[PET-OMat-S (machine-learned potential)] Ni2PAsS2 in P21: lowest ω_opt(Γ) (< 0 if imaginary) = 120.9 cm-1
[GGA-PBE] NbAsI in Cm, uniaxially strained by -1.5% along [100]: DOS within ~0.2 eV of EF = 0.554 states/eV per atom, strain energy Es = 1.132 meV/atom, uniaxial stress (tension positive) = -0.906 GPa
[DFT-LDA] Nb4CrN5 in R-3m: formation energy = -1.27 eV per atom
[r²SCAN] germanium(IV) selenide, isolated sheet, +3.2% in-plane biaxial strain: average distance from each atom to its closest neighbor = 2.598 angstrom, thickness between the outermost atoms = 2.924 angstrom, distance from selenium to the closest atom in its first coordination shell = 2.598 angstrom, largest Se–ligand distance in the first coordination shell = 2.598 angstrom
[DFT-LDA] boron antimonide in P-6m2: volume per atom = 21.8 A^3/atom
[r2SCAN+rVV10] NbW3S7Se in P3m1, +2% uniaxial strain along [1-100]: computed energy gap = 0.00 eV
[rVV10] WSTe in P3m1: volume per atom = 22.3 A^3/atom
[GGA-PBEsol] titanium(IV) oxide in P42/nmc, external pressure of 16 GPa: relative change in volume ΔV/V0 = -7.632 %
[LAK] cadmium monoxide in F-43m, -1.5% biaxial strain parallel to (001): computed direct gap Eg,dir = 0.160 eV; vs observed: unstrained CdO (rocksalt, Fm-3m): smallest direct gap 2.3 eV (optical band gap)
[DFT-LDA] stishovite (silicon(IV) oxide) in P42/mnm (remark: doubtful: it includes the strain energy of another functional's geometry): total energy with respect to the P6322 structure = -30.29 meV/atom
[GGA-PBEsol] Sc4Ir7Co in C2/m, uniaxially strained by +2.4% along [001]: largest Sc–ligand distance in the first coordination shell = 3.206 angstrom, average transverse strain = -0.647 %
[PBE+D3(BJ)] ordered Ga0.75Al0.25N in Pm, Pm ordered phase, 33% dissimilar pairs: total energy minus that of the Pm configuration in which 38% of pairs are unlike = 0.380 meV/atom